{"formula": "an O vacancy holding one H in amorphous Ga-Zn oxide (Ga:Zn = 2:1)", "xc": "HSE06 (relaxed in HSE06)", "remark": "a learned potential made the glass; not checked against measurements", "σ_sites of the minimum single-hop barrier for H moving from a metal to a hydroxyl, q = +1 [eV]": 0.32, "standard deviation of the easiest single hop's barrier height over sites, for H hopping from metal to metal in charge state +1 [eV]": 0.65}
{"formula": "clean Si0.5Ge0.5(001)-(2×1) with ain-plane = a_Si (ε = −2.0%)", "case": "reaction P (adatom) + Si (top layer) → P (top layer) + Si (adatom) (an adatom's exchange into the top layer), surface supercell of 2.36 nm²", "xc": "rev-vdW-DF2//r2SCAN+rVV10", "remark": "not checked against measurements; one random arrangement of the alloy", "E_act [eV]": 0.86, "activation energy for the back reaction [eV]": 0.86, "energetic span of the reaction path (largest rise from any state to a later one) [eV]": 0.86}
{"formula": "ruthenium", "sg": "P6_3/mmc", "case": "free-standing (10-10) nanofilm (thickness 0.7 nm), 6 atomic planes, Ru termination top and bottom with bulk-truncated d12 = 0.78 Å, ordered H adsorption on the top side, coverage 8.7 atoms/nm², 300 K, I ∥ [0001]", "xc": "PBEsol on rescaled r2SCAN geometries", "remark": "not checked against measurements; functionals differ widely on its moments", "width-normalised Sharvin conductance GSh/W [G₀/nm]": 9.86, "Sharvin conductance per unit cross section GSh/A [×10¹⁵ S/m²]": 1.09, "ballistic conductance per unit area relative to bulk": 0.645, "σ/σ_bulk (same constant τ)": 0.329, "ballistic conductance relative to the clean film along the same crystal direction": 0.757}
{"formula": "(210) nickel monoaluminide surface", "sg": "Pm-3m", "case": "unreconstructed, vicinal to (110), most stable step-edge termination (PBEsol, mid-range chemical potentials), lowest-coordinated atom 8-fold Al, excess of 0.5 Al atoms per period relative to bulk plus terraces", "xc": "LDA on rescaled PBEsol geometries", "remark": "not checked against measurements", "surface energy per unit area (chemical potentials midway between the pure elements' limits) [J m⁻²]": 2.07}
{"formula": "reaction [Ru(NH3)5(H2O)]³⁺ ⇌ [Ru(NH3)5(OH)]²⁺ + H⁺ in aqueous solution", "xc": "ωB97M-V/C-PCM//B3LYP-D4 with no outer waters and a literature proton hydration energy", "remark": "the same calculation in ωB97M-V/SMD missed its lab check", "acid dissociation constant (pKa) at 25 °C": -4.3}
{"formula": "bimolecular gas-phase exchange MoOF4 + Al(CH3)2Cl → MoOClF3 + Al(CH3)2F", "xc": "ωB97X-D3(BJ)", "R_Mo–F (reacting bond in reactant 1) [Å]": 1.84, "Mayer bond order of the reacting Mo-F bond in the first reactant": 0.90, "q(Mo) (Hirshfeld, reactant 1) [e]": 1.13, "length of the reacting Al–Cl bond in the second reactant [Å]": 2.11, "Al–Cl Mayer bond order in the second reactant (reacting bond)": 1.14, "Hirshfeld charge at the Al center of the second reactant [e]": 0.58}
{"formula": "TS(InF3 + Si2H6 → In(SiH3)F2 + SiH3F, gas-phase silylation)", "case": "singlet pathway", "xc": "ωB97X-D3(BJ)", "length of the forming Si–F bond [Å]": 1.87, "Si–F Mayer bond order (forming bond)": 0.56}
{"formula": "non-crystalline InGaZnO4", "case": "O atom (bonded to 1 In and 3 Zn at 1.92 to 2.22 Å), quenched, defect-free, sample ID 8", "xc": "DFT-r2SCAN", "remark": "such values missed their lab check; a learned potential made the glass; the sign means little, as η is near 1", "oxygen-17 quadrupolar coupling C_Q [MHz]": -2.50, "quadrupolar asymmetry parameter ηQ": 0.95}
{"formula": "tungsten disilicide", "sg": "I4/mmm", "case": "off-center N on the W site", "xc": "RPBE + defect scattering theory", "remark": "not checked against measurements; only the initial slope, as a whole at.% may add far less", "Δρ0,avg/c in the dilute limit [μΩ cm per at.%]": 97.7}
{"formula": "amorphous In-Ga-Zn-O (In:Ga:Zn = 5:1:6)", "case": "O atom (bonded to 2 In and 2 Zn; 3.36 Å from the defect) at an O vacancy holding one H (charge -1; as H on metal; the missing O was bonded to 2 In and 2 Zn; nearest metals Zn at 2.0 Å, Zn at 2.1 Å, In at 2.1 Å, In at 2.3 Å and In at 3.7 Å)", "xc": "DFT-r2SCAN", "remark": "not checked against measurements; a learned potential made the glass; metals trap two of the electrons, and in HSE06 such forms are almost never as stable as charge +1; includes a lasting rearrangement of the glass; without the cell's charged background, about 0.2 eV higher per unit of positive charge; with the core hole its sign may differ", "initial-state ΔBE(O 1s) vs. the O mean in the defect-free film [eV]": 0.22, "defect-induced initial-state shift in the O 1s binding energy of the same atom [eV]": 0.08}
{"formula": "single Al vacancy at the mixed Al/Rh-terminated RhAl(110) surface (CsCl type)", "case": "ideal, unreconstructed surface", "xc": "RPBE + transition-state theory with r2SCAN vibrations", "remark": "the same calculation in r2SCAN missed its lab check on pure metals' adatoms", "log10 D_defect (cm²/s) at 300 °C, ∥ [001]": -12.0, "log10 [δ_sD_s (cm³/s)] along [001], 100 °C, stoichiometric compound": -46.1, "log10 [δ_sD_s (cm³/s)] along [001], 300 °C, stoichiometric compound": -33.3, "log10 [δ_sD_s (cm³/s)] along [001], 400 °C, stoichiometric compound": -29.8}
{"formula": "atomic oxygen overlayer on the molybdenum/nitrogen-terminated (001) facet of beta-phase Mo2N", "case": "A = 1.08 nm²", "xc": "rev-vdW-DF2", "electron work function at a surface coverage of 14.8 nm⁻² [eV]": 6.82, "average Bader charge per adsorbate at a coverage of 14.8 nm⁻² [e]": -0.85, "electron work function at a surface coverage of 16.7 nm⁻² [eV]": 7.18, "average Bader charge per adsorbate at a coverage of 16.7 nm⁻² [e]": -0.82}
{"formula": "aqueous half-reaction [MoOF(OH)2(H2O)2] + H⁺ + e⁻ ⇌ [MoF(OH)3(H2O)2]", "xc": "r2SCAN-D4/SMD//B3LYP-D4 with 12 explicit outer waters", "remark": "the method's mean absolute error on like measurements is 0.30 V", "standard reduction potential vs. SHE [V]": -0.64}
{"formula": "(010) Rh2Si surface", "sg": "Pnma", "case": "axes: 5.5 × 3.9 × 7.4 Å", "xc": "rev-vdW-DF2", "remark": "not checked against measurements", "surface energy per unit area [J m⁻²]": 2.30}
{"formula": "amorphous InZnO_x (In/Zn = 1/2)", "case": "O atom (bonded to 1 In and 3 Zn at 1.91 to 2.18 Å) (the higher in coupling of 2 such), quenched, defect-free, sample ID 1", "xc": "r2SCAN with semicore states", "remark": "such values missed their lab check; a learned potential made the glass", "oxygen-17 quadrupolar coupling C_Q [MHz]": 4.06}
{"formula": "an isolated pair of neutral Na and Tc atoms", "case": "lowest electronic state found, head-on collision, by centre-of-mass energy", "xc": "scalar-relativistic ωB97M-V", "remark": "not checked against measurements", "distance of closest approach at 1000 eV [Å]": 0.4907, "distance of closest approach at 3000 eV [Å]": 0.3219}
{"formula": "free pair of neutral hydrogen and selenium atoms", "case": "best candidate found for the electronic ground state", "xc": "scalar-relativistic r2SCAN", "energy difference ΔE between the second-lowest and lowest electronic configurations found at a separation of 0.05 Å [eV]": 0.45, "energy difference ΔE between the second-lowest and lowest electronic configurations found at a separation of 0.07 Å [eV]": 0.42, "energy difference ΔE between the second-lowest and lowest electronic configurations found at a separation of 0.1 Å [eV]": 0.43, "energy difference ΔE between the second-lowest and lowest electronic configurations found at a separation of 0.125 Å [eV]": 0.55, "energy difference ΔE between the second-lowest and lowest electronic configurations found at a separation of 0.15 Å [eV]": 0.71, "energy difference ΔE between the second-lowest and lowest electronic configurations found at a separation of 0.2 Å [eV]": 0.95}
{"formula": "elementary step CF3C(O)2CC(CF3)O* + * → CC(CF3)O* + CF3C(O)O* on Rh(211)", "xc": "optB88-vdW//rev-vdW-DF2", "remark": "not checked against measurements", "reaction energy E_rxn, non-interacting separate adsorbates [eV]": -1.73}
{"formula": "gaseous CH2CO", "case": "10 Pa in a N2 background of 100 Pa", "xc": "unimolecular rate theory on ωB97M(2)//PBE0-D3(BJ)", "remark": "the same calculation in ωB97M-V missed its lab check on main-group rates; faster routes may be missing; the fastest channel needs a change of spin, so may be far slower", "log10 of the upper limit to the total single-step unimolecular decomposition rate in s⁻¹ at 100 °C": -32.1, "log10 of the upper limit to the total single-step unimolecular decomposition rate in s⁻¹ at 200 °C": -22.6, "log10 of the upper limit to the total single-step unimolecular decomposition rate in s⁻¹ at 300 °C": -16.5, "log10 of the upper limit to the total single-step unimolecular decomposition rate in s⁻¹ at 400 °C": -12.2}
{"formula": "wurtzite-type GaN with lutetium substituted on 25% of the cation sites", "case": "fully relaxed, single Ga36Lu12N48 SQS, single domain", "xc": "DFT (LDA)", "remark": "the same calculation in r2SCAN+rVV10 missed its lab check", "piezoelectric modulus d33 [pm/V]": 9.9, "piezoelectric modulus d31 [pm/V]": -4.2, "piezoelectric modulus d15 [pm/V]": -4.0, "d33,f (clamped film, along c) [pm/V]": 5.95}
{"formula": "gaseous AlCl(OMe)", "case": "name: chloro(methoxo)aluminium", "xc": "ωB97M-V without VV10//ωB97X-D3(BJ)", "remark": "not checked against measurements", "electronic contribution to the mean static polarizability [Å³]": 9.40}
{"formula": "NH2/NH-terminated β-Si3N4(10-10) (4.5 NH2/nm², 4.5 NH/nm²)", "case": "etch step (*N)3Si(NH2) + HF(g) → (*N)3SiF + NH3(g) (HF replacing NH2), in-plane cell area of 1.32 nm²", "xc": "r2SCAN+rVV10", "position of the slab's highest filled level prior to reaction, with the vacuum level set to zero [eV]": -4.84, "E_LUMO (slab, before reaction, vs. vacuum) [eV]": -0.72, "vacuum-aligned highest occupied level of the product slab, free of gaseous products [eV]": -4.98, "vacuum-referenced energy of the slab's lowest unoccupied state after reaction and desorption of any volatile product [eV]": -0.74}
{"formula": "N on O's site in a stack of amorphous HfO2 and amorphous SiO2 between TiN(001) electrodes with 1.7 more O per nm²", "case": "10.5 Å from the electrode's outer plane at interface 1 (with the amorphous HfO2) and 1.7 Å from the boundary between the oxides, in the amorphous HfO2, at a site bonded to 3 Hf, 8.6×10¹³ per cm²", "xc": "DFT-r2SCAN", "remark": "one site in one model; the charge is unsure", "defect charge state with EF aligned to the electrode Fermi level [e]": -1}
{"formula": "the aqueous cleavage of the Si-O bond of Si(OH)3-OAl(OH)2(H2O) (a cluster model of a silicate of Al) by HF", "case": "3 further explicit waters, etchant at 1 mol/L, associative path", "xc": "ωB97M-V/C-PCM//B3LYP-D4", "remark": "this method missed its lab check; the change with temperature is unreliable; the metal has fewer neighbors than in many solids, so may react far more easily than its film; the metal may hold too few waters; forms with a further bridge, which can be much lower, were left out", "log₁₀(k_TST/s⁻¹) per bond (80 °C, [etchant] = 1 M)": 2.1}
{"formula": "aluminum-doped 4H-SiC (P6_3mc) with [Al_Si] = 7.6×10²⁰ cm⁻³ (1.56% of that sublattice)", "case": "periodic supercell, dopant charge state q = 0, h site next to 4 C, undoped r2SCAN cell parameters, site point group 3m, SOC not included", "xc": "HSE06 on r2SCAN geometries", "remark": "this method missed its lab check; another form is close in energy, and other methods may prefer it", "m*_opt (holes) [m_0]": 1.08, "unscreened Drude plasma energy [eV]": 0.982}
{"formula": "aqueous In–Sb oxidation reaction between H2O2 and the In(OH)2(H2O)–SbH2 molecular cluster model of InSb", "case": "microsolvated by 3 additional H2O, c(etchant) = 1 mol/L, oxidation in multiple steps", "xc": "B3LYP-D4/C-PCM", "remark": "this method missed its lab check; the metal has fewer neighbors than in many solids, so may react far more easily than its film; the metal may hold too few waters; ωB97M-V's barriers on metals are below measured ones", "free-energy increase ΔG at 25 °C between the two states identified by ωB97M-V as setting the barrier [kJ/mol]": 96.4}
{"formula": "gas-phase dissociative ionization e⁻ + GeMe2I → GeMeI⁺ + CH3 + 2 e⁻", "xc": "PBE0-D3(BJ)//ωB97X-D3(BJ)", "remark": "not checked against measurements", "thermochemical onset at 0 K [eV]": 10.12}
{"formula": "atomic O adsorbed on Si-terminated C54-TiSi2(111) precovered with 13.2 Si per nm²", "case": "1.36 nm² cell", "xc": "RPBE//rev-vdW-DF2", "remark": "the same calculation in rev-vdW-DF2 missed its lab check on clean surfaces; the search may have missed a lower arrangement of the layer", "ΔEf [H2O(g)/H2(g) reference] [eV]": -0.49, "coverage-induced change in adsorption energy from the clean surface (positive if weaker) [eV]": 0.25}
{"formula": "zirconium trialuminide", "sg": "I4/mmm", "case": "random substitution of aluminum by zirconium, Al3Zr-type structure, defects on 16% of Al positions, 12.0 per 100 lattice sites overall", "xc": "r2SCAN on PBEsol geometries", "g(EF), electronic density of states per atom at the Fermi level [states/(eV atom)]": 0.49}
{"formula": "densified a-SiO2", "case": "one H2 molecule, most stable site in a single supercell, center 2.99 Å from the nearest unperturbed host atom, shortest guest–host distance d(H–O) = 2.69 Å, static", "xc": "r2SCAN+rVV10", "remark": "the glass is a bond-switching model", "overall charge on the molecule by Bader partitioning [e]": 0.00, "intramolecular bond distance [Å]": 0.747, "maximum atomic displacement of the glass [Å]": 0.02, "distortion energy of the glass matrix [eV]": 0.00}
{"formula": "atomic F adsorbed on Al-terminated Al3Ti(110)", "xc": "rev-vdW-DF2", "change in zero-point energy upon adsorption [eV]": 0.04, "adsorbate net charge from Bader charge analysis [e]": -0.99, "ΔΦ upon adsorption (1 adsorbate per 1.4 nm²) [eV]": 0.04, "largest harmonic frequency of the adsorbed species [1/cm]": 349}
{"formula": "aqueous cleavage of the Si-O bond of Si(OH)3-OCH3 (a cluster model of deposited SiO2) by OH⁻", "case": "plus 3 explicit H2O, etchant conc. 1 M, proceeding associatively", "xc": "r2SCAN-D4/SMD//B3LYP-D4", "remark": "this method missed its lab check; the change with temperature is unreliable", "log₁₀(k_TST/s⁻¹) per bond (80 °C, [etchant] = 1 M)": 5.6}